First-principles data

RPBE//rev-vdW-DF2 run on surface reaction HfF(ads) + H(ads) → Hf(ads) + HF(ads) on Hf/N-terminated HfN(100) (remark: freeing the products takes more than this barrier; a lower minimum lies just before the saddle; only an estimate, as no saddle converged; a reactant or product has no intact minimum) finished: barrier height from the separately adsorbed reactants = 3.01 eV
r2SCAN run on interstitial hydrogen near the HfSiO4/Si(001) heterointerface, 4.1 Å into the amorphous HfSiO4 from interface 2, the lower (001) face of Si against HfSiO4, bonded to 1 O at charge +1, bonded to 1 Hf + 1 Si at charge -1, Fermi level at the VBM of Si, against H2 molecules (remark: one site in one model; includes a wider rearrangement of the stack; not checked against measurements) finished: E_f (q = +1) = -0.32 eV
ωB97M-V//ωB97X-D3(BJ) run on intermediate complex in the ligand exchange Al(C2H5)2F + Zn(C2H5)2 → Al(C2H5)3 + Zn(C2H5)F in the gas phase, singlet, containing both reactant and product bonds, off the reaction pathway (remark: not checked against measurements) finished: H_rel (298 K, separated reactants as zero) = -67.0 kJ/mol
LDA run on perovskite BaZrO3 with 2 Sn for Zr in 8 formula units, one quasi-random cell, stress-free (remark: not checked against measurements) finished: energy measured from the phase-separated perovskites 0.75 BaZrO3 + 0.25 BaSnO3 = -49.3 meV per formula unit